crystal & space group & case & functional & remark & magnetic moment [μB per atom] \\
\hline
Ti$_{2}$Mg & P6$_{3}$/mmc & - & PBE & - & 0.40 \\
CoTe & P6$_{3}$/mmc & in the RhTe lattice & PBEsol & doubtful & 0.00 \\
Ni$_{2}$AgGe & Fm$\bar{3}$m & in the Ni$_{2}$AgSn lattice & PBE & - & 0.00 \\
IrSn & P6$_{3}$/mmc & in the AuSn lattice & PBE & - & 0.06 \\
Ti2AgAl & I4/mmm & on the lattice of Ti2CuAl & LDA & - & 0.00 \\
FeSe$_{2}$ & Pnnm & in the FeTe$_{2}$ lattice & PBEsol & doubtful & 0.55 \\
V$_{2}$CN & P3m1 & in the Nb$_{2}$CN lattice & r²SCAN & - & 0.75 \\
Ag$_{3}$Rh & P$\bar{6}$m2 & - & r²SCAN & doubtful & 0.11 \\
NbNi$_{3}$ & I4/mmm & in the NbGa$_{3}$ lattice & LDA & - & 0.00 \\
NiPd & I4$_{1}$/amd & - & PBE & - & 0.52 \\
CoAl & P2$_{1}$3 & in the PtAl lattice & PBE & - & 0.39 \\
VCd$_{3}$ & I4/mmm & - & PBEsol & - & 0.81 \\
AlNi & R$\bar{3}$m & in the AlCu lattice & PBE & - & 0.00 \\
K2CuBr4 & P4/mmm & on the lattice of K2PdBr4 & PBEsol & doubtful & 0.09 \\
AgTi & I4$_{1}$/amd & - & optB88-vdW & - & 0.73 \\
VH$_{2}$ & Fm$\bar{3}$m & in the NbH$_{2}$ lattice & PW91 & - & 0.00 \\
NiCu & R-3m & on the lattice of PtCu & WC & doubtful & 0.17 \\
VZr$_{2}$N$_{3}$ & I4/mmm & - & PBEsol & not the ground state & 0.19 \\
KVF3 & Pm-3m & on the lattice of KMgF3 & PBE & - & 0.60 \\
MgRu$_{2}$ & Fd$\bar{3}$m & - & LDA & - & 0.00 \\
Hf$_{2}$VN$_{3}$ & I4/mmm & - & PBEsol & - & 0.15 \\
IrNi & P$\bar{3}$m1 & - & LDA (VWN) & doubtful & 0.00 \\
CoAuAl$_{2}$ & Fm$\bar{3}$m & in the CoCuAl$_{2}$ lattice & PBE & - & 0.00 \\
TaNi3 & I4/mmm & on the lattice of TaGa3 & LDA & - & 0.00 \\